Simulation summary

CaLaCo4Ge4 [P4/mmm], (101) facet, 14.8 Å film; HSE06; electron work function: 4.33 eV
Ni3GaTe2 [P6_3/mmc], ultrathin sheet, 4 layers; rev-vdW-DF2; electron work function: 4.47 eV